Simulation summary

## BaCaMg4As4 (space group #65)
SCAN results
median energy of optical transitions: 3.882 eV

## double perovskite Sr2AlTaO6 (space group #225)
DFT (PBEsol) results
median energy of optical transitions: 8.931 eV

## SnSeO5 (space group C2/c)
DFT (PBEsol) results
median energy of optical transitions: 7.944 eV

## In3Al2Sb3As2 (space group #8)
DFT (PBEsol) results
median energy of optical transitions: 3.120 eV

## Na2Se5 (space group #12), shear strain of +2.25% between the [001] and [010] directions
DFT (PBEsol) results
median energy of optical transitions: 1.977 eV
E(ε) − E(0): 0.221 meV atom⁻¹
τ_shear: 0.114 GPa

## Ag3HfF7 (space group #160)
revTPSS results
median energy of optical transitions: 9.024 eV

## Ca3SnF2 (space group #63), under 1 GPa pressure
r2SCAN meta-GGA results
median energy of optical transitions: 2.611 eV

## MgLiCuSiSTe3 (space group #1)
r2SCAN meta-GGA results
median energy of optical transitions: 4.991 eV

## tetragonal BiOBr (space group P4/nmm), -1.5% biaxial strain in the (001) plane
DFT-LDA results
median energy of optical transitions: 5.348 eV
hole eff. mass (directional harmonic avg.): 1.079 m0

## B8 BaO, (11-20) biaxial strain, ε = -2.4%
TASK results
median energy of optical transitions: 9.796 eV

## InNbO4 (space group #13)
r2SCAN meta-GGA results
median energy of optical transitions: 7.488 eV

## TlCaF3 (space group #221)
MS1 results
median energy of optical transitions: 8.038 eV

## Ag6Si2O7 (space group #13), [010] axis strained by +3%, remaining dimensions unchanged
r2SCAN meta-GGA results
median energy of optical transitions: 5.962 eV
E(ε) − E(0): 2.934 meV atom⁻¹
tension-positive uniaxial stress: 2.603 GPa

## CaBi2ZrO6 (space group #146)
DFT (PBEsol) results
median energy of optical transitions: 5.952 eV

## LiAlSe2 (space group #43)
DSH results
median energy of optical transitions: 7.966 eV

## CuGaOS (space group #14)
DFT (PBEsol) results
median energy of optical transitions: 3.882 eV

## Na3LaAs2 (space group #164)
G0W0+BSE results
median energy of optical transitions: 3.251 eV

## In3Al2P5 (space group #160)
r²SCAN-L results
median energy of optical transitions: 4.505 eV

## beta-SnS (space group Cmcm), -1.6% uniaxial strain along [010]
DFT-LDA results
median energy of optical transitions: 2.367 eV

## InAl3Te4 (space group #186)
SCAN results
median energy of optical transitions: 4.442 eV

## SnGeSe4 (space group P-42c)
r2SCAN meta-GGA results
median energy of optical transitions: 4.910 eV

## Pb2ZnGe2O7 (space group P-421m), at 3 GPa
DFT (PBEsol) results
median energy of optical transitions: 6.948 eV

## Ba2Y2O5 (space group C2/m)
DFT (PBEsol) results
median energy of optical transitions: 8.211 eV

## downeyite (SeO2), under 3 GPa pressure
rev-vdW-DF2 results
median energy of optical transitions: 6.261 eV

## hexagonal delafossite YCuO2, (0001) biaxial strain, ε = -4.5%
G0W0+BSE results
median energy of optical transitions: 6.055 eV

## Na2CdBr4 (space group Cmmm), -2.25% uniaxial strain along [001], other dimensions held
Hartree-Fock results
median energy of optical transitions: 16.72 eV

## MgAl2O4 spinel (space group #227), uniaxial strain ε = -1.5% along [111]
r²SCAN-L results
median energy of optical transitions: 13.37 eV

## LiNbO3-type ZnGeO3, (11-20) biaxial strain, ε = -2.4%
r2SCAN meta-GGA results
median energy of optical transitions: 10.80 eV
E(ε) − E(0): 15.26 meV atom⁻¹
half-trace of the in-plane stress tensor (compression negative): -10.67 GPa

## Ca3In2O6 (space group I4/mmm), at 3 GPa
DFT (PBEsol) results
median energy of optical transitions: 7.061 eV

## NaLiRaSnSe4 (space group #82), (001) biaxial strain, ε = -2.4%
r2SCAN meta-GGA results
median energy of optical transitions: 5.827 eV
E(ε) − E(0): 6.955 meV atom⁻¹
half-trace of the in-plane stress tensor (compression negative): -1.603 GPa

## Ag2Li2TiS4 (space group #121), uniaxial strain ε = -1% along [001]
r2SCAN meta-GGA results
median energy of optical transitions: 4.556 eV
E(ε) − E(0): 0.200 meV atom⁻¹
tension-positive uniaxial stress: -0.286 GPa

## Na2HF (space group #123)
DFT-LDA results
median energy of optical transitions: 6.944 eV